DFT results

When CuAl₃ [P2₁/m] is calculated with HSE06 (remark: doubtful: the k-mesh, or the interpolation on it, may be too coarse), the DOS near E_F (about ±0.2 eV) is 0.311 states/eV per atom. We ran AM05 on Zr₂AuGa [P4/mmm] and found that its DOS near E_F (about ±0.2 eV) is 0.773 states/eV per atom and its Fermi velocity averaged over the Fermi surface is 4.127 10⁵ m/s. We ran vdW-DF on Ta₂ZnC [R3̄m] and found that its DOS near E_F (about ±0.2 eV) is 0.306 states/eV per atom and its Fermi velocity averaged over the Fermi surface is 3.642 10⁵ m/s. When CaYIr₄ [F4̄3m] (biaxial ε_∥ = +2%, (001) plane) is calculated with HISS (remark: doubtful: the cell isn't fully relaxed), the DOS near E_F (about ±0.2 eV) is 0.644 states/eV per atom, the strain-induced change in total energy is 11.52 meV atom⁻¹ and the mean in-plane stress (negative in compression) is 5.401 GPa. When 1T-MnSe2 [P-3m1] is calculated with r2SCAN+rVV10+SOC, the DOS near E_F (about ±0.2 eV) is 0.281 states/eV per atom, the maximum site-projected spin moment is 3.435 μB and the max. abs. orbital moment on a single atom is 0.024 μB. Experimentally, MnSe2 (pyrite, Pa-3) has an ordered moment of 5 μB (for Mn). When Mo₂WAl [P4/mmm] is calculated with MS2, the DOS near E_F (about ±0.2 eV) is 0.894 states/eV per atom and the Fermi velocity averaged over the Fermi surface is 3.323 10⁵ m/s. When SrLa₂AlN [P4/mmm] is calculated with PBEsol, the DOS near E_F (about ±0.2 eV) is 0.662 states/eV per atom, the Hill shear modulus is 39.33 GPa, the E_Hill is 97.24 GPa, the elastic stiffness coefficient c11 is 126.8 GPa, the elastic stiffness coefficient c12 is 41.91 GPa and the elastic stiffness coefficient c13 is 28.12 GPa. We ran AM05 on Ti₃Ru [P4/mmm] and found that its DOS near E_F (about ±0.2 eV) is 1.274 states/eV per atom and its Fermi velocity averaged over the Fermi surface is 2.833 10⁵ m/s. When TiZrSnC [P-6m2] is calculated with HSE06, the DOS near E_F (about ±0.2 eV) is 0.332 states/eV per atom. We ran HSE06 on Sr₂IrCuC [P4/mmm] and found that its DOS near E_F (about ±0.2 eV) is 0.281 states/eV per atom. When KS₈ [I4̄m2] is calculated with HSE06, the DOS near E_F (about ±0.2 eV) is 0.422 states/eV per atom. When NiCuTe [F4̄3m] (at 15 gigapascals) is calculated with HSE06, the DOS near E_F (about ±0.2 eV) is 0.335 states/eV per atom and the Fermi velocity averaged over the Fermi surface is 9.057 10⁵ m/s. We ran HSEsol on TaPt₂ [Immm] (at 12 gigapascals) and found that its DOS near E_F (about ±0.2 eV) is 0.379 states/eV per atom and its Fermi velocity averaged over the Fermi surface is 8.142 10⁵ m/s. We ran MS-PBEl on SrPt₂Al [R3̄m] and found that its DOS near E_F (about ±0.2 eV) is 0.376 states/eV per atom and its Fermi velocity averaged over the Fermi surface is 6.203 10⁵ m/s. We ran HSE06 on ordered Sn₀.₅Ge₀.₅ [Pmna] (-1% axial strain in the [010] direction) (remark: doubtful: the k-mesh, or the interpolation on it, may be too coarse) and found that its DOS near E_F (about ±0.2 eV) is 0.033 states/eV per atom. We ran BEEF-vdW on SrMgIn2Al [I-4m2] and found that its DOS near E_F (about ±0.2 eV) is 0.276 states/eV per atom, its ħω_p (directional average) is 4.189 eV, its Drude ħω_p (ab-plane component) is 4.729 eV, its Drude plasma energy ħω_p along the c axis is 2.813 eV, its orientation-averaged ρλ product is 23.51 10⁻¹⁶ Ω m² and its ab-plane ρ × λ is 18.78 10⁻¹⁶ Ω m².